DFT results

SrMgIn₂Zn₂ (P-3m1, #164); HSE06 (remark: without LO-TO splitting); highest-frequency Γ mode without LO–TO splitting 175 1/cm
NbZr3C2N2 (Cmmm); PET-OMAD-S (machine-learned potential); E_form -1.40 eV atom⁻¹
cesium lead bromide (I4/mcm, #140); SCAN+rVV10; E_form -1.59 eV atom⁻¹
ZrV2O4 (Imma); r2SCAN; mean atomic volume 10.5 Å³/atom